First-principles data

Al2BiLaO6 (R32), Sn_{Bi}, 1 in 4 by r2SCAN → total magnetic moment per cell 1 μ_B, maximum site-projected spin moment 0.326 μ_B
2H ε-gallium monoselenide, Hf_{Ga} (site 1 of 2), 1 in 16 by optB88-vdW (remark: doubtful) → total magnetic moment per cell 0.000 μ_B, maximum site-projected spin moment 0.000 μ_B